LiLuTe₂ in #164, neutral point defect v_Te, 36-atom simulation cell, with respect to the elemental phases; r2SCAN+rVV10; formation energy 4.4 eV